Computed values

zinc-blende cadmium telluride, Ru interstitial (Ruᵢ)
functional: r²SCAN+rVV10
net atomic charge of Ru from Bader analysis, defect charge state +1: 0.17 e
net atomic charge of Ru from Bader analysis, defect charge state 0: -0.07 e